First-principles data

Within DFT-PBE, Sc3In2GaN6 (C2/m) is found to have an average bond length from Ga to its 6 closest atoms of 2.214 angstrom and an average bond length from In to its 6 closest atoms of 2.305 angstrom.
Sc4InGa3N8 (P2/m) was studied in DFT-PBEsol, where its average bond length from Ga to its 6 closest atoms equals 2.192 angstrom.
Within DFT-PBEsol, GdAl2GaO6 (Cm) is found to have an average bond length from Ga to its 6 closest atoms of 2.053 angstrom and an average bond length from Gd to its 6 closest atoms of 2.258 angstrom.
Cd2In2AlGaO8 (C2/m) was studied in DFT-PBE, where its average bond length from Ga to its 6 closest atoms equals 2.057 angstrom and its average bond length from Al to its 6 closest atoms equals 1.985 angstrom.
AlGaH6 (Imma) was studied in DFT-PBEsol, where its average bond length from Ga to its 6 closest atoms equals 1.731 angstrom.